We ran GGA-PBE on Ga2NP [No. 160] and found that its V/N is 16.2 Å³ per atom.